Compound & Symmetry & Functional & D_calc [g/cm3] \\
\hline
PtNiCo2N & #123 & r²SCAN & 11.7 \\